First-principles data

| crystal | method | remark | dissociation energy at 0 K [eV] |
|---|---|---|---|
| formation of the Ti(NH2)3⁻ product ion from gas-phase Ti(NH2)4⁻ by NH2 loss | ωB97M-V//ωB97X-D3(BJ) | not checked against measurements; a ground state's spin is unsure; spin-contaminated | 3.96 |